First-principles data

Crystal; Case; Theory; Remark; Result
polar orthorhombic (Pca21) HfO2 with Y on 6.25% of the cation sites and compensating vacancies on 1.56% of the O sites; (001) film at -1% biaxial strain, one quasi-random Hf30Y2O63 cell, uniform polarization reversal with the polar and spacer layers swapping roles; HSE06 on r²SCAN+rVV10 geometries; not checked against measurements; switching barrier 62.8 meV per formula unit
wurtzite ZnO with 16.7% Mn on the cation sublattice; zero stress, single Zn40Mn8O48 SQS, homogeneous polarization switching via the nonpolar h-BN-like phase; r²SCAN+rVV10; "not checked against measurements; a structure has almost no gap, so the k-mesh may be too coarse; an electronic state is unsure; sensitive to the k-mesh or electronic state"; "switching barrier 88.9 meV per formula unit; energy of the reversed state relative to the start, with the dopants left in place 0.0 meV per formula unit"
polar o-phase of Hf0.5Zr0.5O2 (Pca2₁); (101)-oriented film at -1% epitaxial strain, biaxial, one Hf16Zr16O64 special quasirandom structure, uniform switching through the Pbcm phase, oxygen ions passing through the cation planes; LDA; not checked against measurements; "switching barrier 140.2 meV per formula unit; spontaneous polarization (half the charge switched along c) 65.8 μC/cm²"
polar orthorhombic (Pca21) ZrO2 with N on 1.56% of the anion sites and F on 1.56% of the anion sites; stress-free, Zr32O62NF cell, uniform polarization reversal through the tetragonal structure; r²SCAN+rVV10; not checked against measurements; "switching barrier 42.8 meV per formula unit; energy of the reversed state relative to the start, with the dopants left in place 2.4 meV per formula unit; spontaneous polarization (half the charge switched along c) 51.9 μC/cm²"
polar o-ZrO2 with 3.12% of the cations replaced by Be and 1.56% of the O sites left vacant as compensation; (001)-oriented film at -2% epitaxial strain, biaxial, one Zr31BeO63 special quasirandom structure, uniform switching through the Pbcm phase, oxygen ions passing through the cation planes; HSE06 on r²SCAN+rVV10 geometries; not checked against measurements; switching barrier 150.2 meV per formula unit
polar o-Hf0.5Zr0.5O2 with 6.25% of the cations replaced by Mg and 3.12% of the O sites left vacant as compensation; ε = +2% (biaxial), (111) film, Hf15Zr15Mg2O62 SQS supercell, uniform P reversal, spacer and polar layers trading places; LDA; not checked against measurements; "switching barrier 34.4 meV per formula unit; energy of the reversed state relative to the start, with the dopants left in place 34.1 meV per formula unit; spontaneous polarization (half the charge switched along c) 40.4 μC/cm²"
wurtzite Al0.67Sc0.33N alloyed with Ca and Hf at 4.17% and 4.17% of the cation sites, respectively; zero stress, single Al28Sc16Hf2Ca2N48 SQS, homogeneous polarization switching via the nonpolar h-BN-like phase; LDA; not checked against measurements; "switching barrier 32.7 meV per formula unit; energy of the reversed state relative to the start, with the dopants left in place 12.0 meV per formula unit; spontaneous polarization (half the charge switched along c) 99.1 μC/cm²"
polar o-HfO2 with 6.25% of the cations replaced by Sc and 1.56% of the O sites left vacant as compensation; film orientation (111), -2% biaxial strain, single quasi-random Hf30Sc2O63 supercell, lowest unconstrained path located for switching 32 formula units; PBEsol; not checked against measurements; switching barrier 30.6 meV per formula unit
Na-substituted wurtzite Zn0.67Mg0.33O, 8.33% on cation sites, with 4.17% of O sites vacant to compensate; zero stress, single Zn28Mg16Na4O46 SQS, lowest-energy unconstrained switching path found, 48 f.u. reversed; r2SCAN; not checked against measurements; switching barrier 49.6 meV per formula unit
wurtzite GaN alloyed with Li and Hf at 2.08% and 4.17% of the cation sites, respectively; zero stress, single Ga45Hf2LiN48 SQS, homogeneous polarization switching via the nonpolar h-BN-like phase; LDA; not checked against measurements; "switching barrier 408.4 meV per formula unit; energy of the reversed state relative to the start, with the dopants left in place -1.1 meV per formula unit; spontaneous polarization (half the charge switched along c) 134.1 μC/cm²"
polar o-HfO2 with 6.25% of the cations replaced by Ca and 3.12% of the O sites left vacant as compensation; film orientation (001), 0% biaxial strain, single quasi-random Hf30Ca2O62 supercell, lowest unconstrained path located for switching 32 formula units; LDA; "not checked against measurements; the path passes a structure below both polar states"; switching barrier 30.3 meV per formula unit
Ca/Nb co-substituted Pca2₁ ZrO2 (Ca on 3.12% of cation sites, Nb on 6.25% of cation sites); stress-free, one SQS (Zr29Nb2CaO64), homogeneous switching, polar layers become spacers and spacers become polar; r2SCAN; "not checked against measurements; another path to the same state is lower"; switching barrier 67.3 meV per formula unit